Q: What does DFT (LDA) give for carbon dioxide in P4₂/mnm, #136?
A: The bulk modulus is 21 GPa.
As measured, CO2 (I, Pa-3) has a bulk modulus of 6 GPa (high-pressure phase, zero-pressure value).

Task: estimate the PET-OMat-S (machine-learned potential) result for CdHg3S3Te in R3m.
Answer: bulk modulus 44 GPa

Q: What does CHGNet 0.3.0 (machine-learned potential) give for Ta₂Ba₃O₃S₄ in P6₃, #173?
A: The bulk modulus is 35 GPa.

Q: What does DFT-PBEsol give for WTaAs₂ in Imm2, #44?
A: The bulk modulus is 202 GPa.